Formula  Symmetry  Case  Method  Remark  Result
LaLuCu2O2Se2  P4mm, tetragonal  +2% biaxial strain in the (100) plane  r²SCANh  -  theoretical smallest direct gap 1.954 eV
HfZr3CN3  P3m1, trigonal  -  DFT (r2SCAN)  -  ΔEf -1.64 eV/atom
V2CPb  P6_3/mmc, hexagonal  -  hybrid DFT (HSE06)  -  ΔEf -0.29 eV/atom
Ba2AgAsO6  I4/m, tetragonal  -  SevenNet-l3i5 (machine-learned potential)  doubtful: it relaxed to a cell whose proportions differ from the given one's by over 8%  lowest ω_opt(Γ) (< 0 if imaginary) 100.0 cm⁻¹